The tin-aluminum pair (Sn_{C}–Al_{C}) in carbon (Fd-3m, no. 227) (most stable configuration of each charge state) was studied in DFT (r2SCAN) (remark: the pair may not be bound), where its Ω_rel for q = -1 with EF at the valence-band maximum equals 25.2 Å^3, its Ω_rel for q = -1 with EF at the conduction-band minimum equals 24.4 Å^3, its lowest (most negative or least positive) strain derivative of the formation energy among defect orientations, (001) biaxial tension, charge state -1, Fermi level at the valence band maximum equals -1338 meV/%, its max. slope of formation energy vs. (001) biaxial tensile strain across orientational variants of the defect, q = -1, EF = VBM equals -1120 meV/%, its strain sensitivity of the defect formation energy under [110] uniaxial tensile stress, signed minimum over orientations (q = -1, Fermi level at VBM) equals -729 meV/% and its formation energy change per unit tensile strain under [110] uniaxial stress, highest value over orientations, q = -1, EF at the valence band maximum equals -464 meV/%.

An O atom (of a hydroxyl; neighbours Ga at 1.95 Å (which has 5 O), In at 2.12 Å (6 O); H at 0.982 Å; 0.98 Å from the defect) at interstitial H (charge +1; as a hydroxyl; nearest metals Ga at 2.3 Å, Ga at 2.6 Å, In at 2.8 Å, Zn at 2.9 Å and In at 3.0 Å) in a-InGaZnO4 (cooling rate 3 K/ps) was studied in r²SCAN with a full core hole (remark: such values missed their lab check; a learned potential made the glass; includes a lasting rearrangement of the glass), where its shift in the O K-edge absorption threshold with respect to the same atom without the defect equals 1.74 eV and its O K-edge XAS centroid shift vs. the same atom in the defect-free structure equals 1.32 eV.